Simulation summary

Within harmonic transition-state theory on RPBE//rev-vdW-DF2, CC(O)CC(C)O(ads) → CC(O)CCO(ads) + C(ads) on Mo(321) is found to have a log10 of the forward rate constant in s⁻¹ (200 °C) of 1.5, a log10 of the forward rate constant in s⁻¹ (300 °C) of 3.6, a log10 of the forward rate constant in s⁻¹ (400 °C) of 5.1 and a log10 of the backward rate constant in s⁻¹ (300 °C, per site at unit coverages) of 2.1.
the reaction cyclo[C(CH2CH2)CH(O)CHCHCHCH]* + O* → cyclo[C(CHCH2)CH(O)CHCHCHCH]* + OH* on Ru(10-15) was studied in harmonic transition-state theory on RPBE//rev-vdW-DF2 (remark: a lower path, on which other bonds change too, may exist), where its log10 of the forward rate constant in s⁻¹ (200 °C, per site at unit coverages) equals -5.9, its log10 of the forward rate constant in s⁻¹ (300 °C, per site at unit coverages) equals -2.6, its log10 of the forward rate constant in s⁻¹ (400 °C, per site at unit coverages) equals -0.3 and its log10 of the backward rate constant in s⁻¹ (300 °C, per site at unit coverages) equals -6.7.